First-principles data

When Sr3Zn7Al2 in R-3m is calculated with r²SCAN (remark: metallic, and in good metals electrons carry most of the heat), the bulk over shear modulus is 2.03, the longitudinal sound speed is 4.05 km/s, the transverse sound speed is 2.21 km/s, the mean sound speed is 2.47 km/s, the Debye temperature is 268 K and the minimum lattice thermal conductivity is 0.63 W/(m K).